DFT results

gas-phase ligand exchange Ir(hfac)(CO)2 + Si2H6 → IrH(CO)2 + CF3C(O)CHC(CF3)OSiH2SiH3, hfac: hexafluoroacetylacetonate by ωB97X-D3(BJ) => R_Ir–O (reacting bond in reactant 1) 2.05 angstrom, Mayer bond order in reactant 1 of the Ir–O bond involved in the reaction 0.88, Hirshfeld charge of Ir in the first reactant 0.10 e, r(Si-H) for the reacting bond of reactant 2 1.49 angstrom, Mayer bond index for the Si-H bond that reacts in the second reactant 0.95, Hirshfeld charge of the reacting Si atom in the second reactant 0.2 e